Calculated properties

| Compound | Space group | Case | Functional | Remark | Result |
|---|---|---|---|---|---|
| wurtzite AlN | P63mc | Ti on Al's site next to Zr on Al's site, charge +1, spin 1/2, about Cs symmetry, nucleus: Al with 4 N at 1.87 to 1.90 Å, 3.16 Å from the atom with the most spin, mean of 2 alike | PBEsol on HSE06 geometries | the isotropic part lacks core polarization | isotropic ²⁷Al hyperfine coupling a 9.47 MHz; axial ²⁷Al hyperfine coupling b (A∥ = a + 2b) 0.76 MHz |
| hydroxylated α-Al2O3(0001), with 15.3 bridging OH per nm² | - | band of the Mo-F stretch of F bonded to Mo (the higher in wavenumber of 2 such; one mode per cell) at the reacting site before the step O-H* + O-MoF5* → (O)2MoF4* + HF (earlier: MoF6 binds at O-H and loses F as HF), 1.4 nm² cell | PBEsol | - | mean length of the stretching bonds 1.871 Å |
| rearranged form of amorphous InGaZnO4 with OH, then modified (added HCl: 6.9 per nm²) | - | recoil ejection of ZnCl2 from the surface, kick along the outward normal to the group ZnCl2 as a whole, which has 2 Zn-Cl bonds to the surface and whose Zn lies 2.13 Å below the highest atom, 1.16 nm² cell at 0 K, one trajectory after a recoil of 2.843 eV | r2SCAN molecular dynamics | may be off, as the trajectory didn't conserve energy well; a learned potential made the glass | largest displacement in the slab (as the ZnCl2 comes clear) 1.20 Å |
| organosilicate glass (SiCOH) with one methyl group to each Si (modelled as Si22C22O33H66) | - | one Kr atom, at one cell's lowest site, centred 2.14 Å from the nearest atom of the undisturbed glass, closest contact Kr to H 2.91 Å | rev-vdW-DF2 on r2SCAN+rVV10 geometries | not checked against measurements; the glass is a bond-switching model | solution energy (from the free gas, negative if bound) -0.18 eV |